[r2SCAN + harmonic transition-state theory] undercoordinated C atom substituting for Si in the topmost layer and bonded only to three C near the boundary between SiO2 and the polar faces of 4H-SiC (model 4), 0.9 Å into the 4H-SiC from interface 1, the Si face, (0001), of 4H-SiC against SiO2, total charge 0, reaction: C• + HF → C-F + H (remark: one path at one site in one model; only H's modes are counted; no tunnelling; not checked against measurements): kinetic isotope effect on the forward rate, hydrogen over deuterium (at 125 °C) = 6.9, kinetic isotope effect on the forward rate, hydrogen over deuterium (at 400 °C) = 3.1, kinetic isotope effect on the reverse rate, hydrogen over deuterium (at 125 °C) = 1.4, kinetic isotope effect on the reverse rate, hydrogen over deuterium (at 400 °C) = 1.4
[r2SCAN + harmonic transition-state theory] (001) silicon with a SiO2 overlayer, Si dangling bond (backed by three Si, a model of the Pb1 centre) near the interface, 0.6 Å into the Si from interface 2, total charge 0, reaction: Si-H + HCl → Si-Cl + H2 (remark: one path at one site in one model; only H's modes are counted; no tunnelling; not checked against measurements): kinetic isotope effect on the forward rate, hydrogen over deuterium (at 125 °C) = 2.1, kinetic isotope effect on the forward rate, hydrogen over deuterium (at 400 °C) = 1.7, kinetic isotope effect on the reverse rate, hydrogen over deuterium (at 125 °C) = 1.9, kinetic isotope effect on the reverse rate, hydrogen over deuterium (at 400 °C) = 1.9